Computed values

Sc6CSe5 (C2/m) | r2SCAN | electrons per atom (filled shells, Sc 3d) 1.9 | band centre from the Fermi level (filled shells, Sc 3d) -3.18 eV | electrons per atom (filled shells, C 2p) 3.5 | band centre from the Fermi level (filled shells, C 2p) -3.01 eV | electrons per atom (filled shells, Se 4p) 4.8 | band centre from the Fermi level (filled shells, Se 4p) -4.80 eV
TiNi3Te4 (P-43m) | r2SCAN | mean Bader charge (Ni) -0.01 e | mean Bader charge (Ti) 1.43 e | mean Bader charge (Te) -0.35 e